r2SCAN gives Cd₅PbS₃Se₃ [P3m1] a volume of 28.7 Å³ per atom.

PET-OMat-S (machine-learned potential) gives Ti₂Ag₅ [I4/mmm] ([100] axis strained uniaxially by +0.75%) a volume of 17.7 Å³ per atom.